Computed values

Within DFT-PBE, ideal β-cristobalite GeO$_{2}$ (at 1.5 GPa) (remark: doubtful) is found to have a hole mass (harmonic mean over directions) of 1.953 m_e.
Within PBE+D3, Sn$_{2}$Ge$_{3}$SiN$_{8}$ (C2, monoclinic) (+2.4% biaxial strain in the (001) plane) (remark: doubtful) is found to have a hole mass (harmonic mean over directions) of 1.700 m_e.
Within DFT-PBE, SnTiPbBaO$_{6}$ (P4$_{2}$/mmc, tetragonal) (remark: doubtful) is found to have a hole mass (harmonic mean over directions) of 1.566 m_e.
Within rVV10, PbGeO$_{2}$ (P4/nmm, tetragonal) is found to have a hole mass (harmonic mean over directions) of 1.159 m_e, a shear modulus (Hill average) of 14.23 GPa, a Young's modulus (Hill average) of 38.06 GPa, an elastic constant C11 of 80.21 GPa and an elastic constant C12 of 79.88 GPa.
Within DFT-PBEsol, edgarbaileyite (Hg$_{6}$Si$_{2}$O$_{7}$) (-1% uniaxial strain along [010]) is found to have a hole mass (harmonic mean over directions) of 0.747 m_e.
Within DFT (LDA), AlLaSc$_{2}$O$_{6}$ (R3, rhombohedral) (at 9 GPa) is found to have a hole mass (harmonic mean over directions) of 1.817 m_e.
Within DFT-PBEsol, TiSi3O8 (P3m1) (+3% biaxial strain in the (10-10) plane) is found to have a hole mass (harmonic mean over directions) of 1.437 m_e, an energy relative to the unstrained cell of 19.30 meV/atom and a mean in-plane stress, positive in tension of 5.586 GPa.
HgCsAs$_{3}$O$_{6}$ (R3, rhombohedral) (+2% biaxial strain in the (0001) plane, other dimensions held) was studied in TPSS, where its hole mass (harmonic mean over directions) equals 0.965 m_e.
K4PtPdC4 (P-3m1) was studied in DFT-PBEsol (remark: doubtful), where its hole mass (harmonic mean over directions) equals 0.599 m_e.
KF (Fm$\bar{3}$m, cubic) was studied in r2SCAN+D3(BJ)-ATM (remark: doubtful), where its hole mass (harmonic mean over directions) equals 2.815 m_e.
Within DFT-PBEsol, KNbWO6 (Imma) (remark: doubtful) is found to have a hole mass (harmonic mean over directions) of 1.530 m_e.
Within DFT-PBE, half-Heusler PtHfGe is found to have a hole mass (harmonic mean over directions) of 0.297 m_e, a shear modulus (Hill average) of 61.00 GPa, a Young's modulus (Hill average) of 161.2 GPa, an elastic constant C11 of 207.1 GPa and an elastic constant C12 of 121.8 GPa.